PBE0-D3(BJ)//ωB97X-D3(BJ) predicts that gaseous W(O)Me2⁻ (doublet, anion of: dimethyloxotungsten) has an electronic energy of the quartet relative to the doublet of 0.34 eV. DFT (PBEsol) predicts that Rh(111) with W on 1/4 of the lattice sites of the first layer (remark: the added element's arrangement is assumed) has a work function of 5.3 eV.